Crystal  Space group  Case  Theory  Result
rhombohedral YScAl2N4  R3m  (11-20) surface, 6.2 Å film  HSE06  mean nearest-neighbour distance 1.966 angstrom; extent of the slab's atomic coordinates along the surface normal 5.315 angstrom; shortest interatomic distance d_min 1.839 angstrom
CdSn4Se5  -  (001) slab, about 15 Å thick ({100} on the underlying cubic axes), with Te for the outermost Se  PBEsol  mean nearest-neighbour distance 2.875 angstrom; out-of-plane distance between the outermost atoms 12.30 angstrom; dNN between a substituted site and the rest of the film 2.988 angstrom